1. Ta₂Nb₄C₃N₃ (space group Pm, No. 6), 1/1 superlattice: PBE formation energy -0.72 eV/atom